DFT results

TlLiS [P4/nmm, no. 129]
functional: vdW-DF2
remark: without LO-TO splitting
highest Γ-point phonon frequency: 380 cm-1

TiW3CN3 [P-6m2]
functional: PET-OMAD-S (machine-learned potential)
compression modulus: 347 GPa

Pb5SrTe6 [C2/m, no. 12]
functional: HSE06
lowest q = 0 optical phonon frequency ν_opt (minus sign if imaginary): 25.73 cm-1

AlCuPtIr [F-43m, no. 216]
functional: HSEsol
calculated band gap: 0.0 eV

CdCu3 [Pm-3m, no. 221]
functional: MS-B86bl
density of states within about 0.2 eV of the Fermi energy: 0.285 states/eV per atom

InAlCl6 [C2], +1% biaxial strain in the (001) plane
functional: r²SCAN+D3(BJ)
lowest q = 0 optical phonon frequency ν_opt (minus sign if imaginary): 83.49 cm-1

In2Zn2CdO6 [R3m, no. 160], under 10 GPa pressure
functional: MACE-MPA-0 (machine-learned potential)
remark: without LO-TO splitting
highest Γ-point phonon frequency: 692 cm-1

SiSSe [I212121, no. 24]
functional: rSCAN
V/N: 24 Å3/atom